DFT results

With r2SCAN+rVV10, we obtain for a bilayer of α-In2Se3-type In2S3 (fourfold side down) on α-In2Se3-type In2S3 (fourfold side up) sliding from AcBbA BcCaB to AcBbA CaAbC stacking (at -4% biaxial strain, sites lettered from the bottom, anions in capitals) (remark: not checked against measurements) a magnitude of the electrostatic potential drop across a lone α-In2Se3-type In2S3 layer on this lattice of 1.691 V, a C11 component of the monolayer's 2D stiffness tensor of 109.4 N/m and a C12 component of the monolayer's 2D stiffness tensor of 47.2 N/m.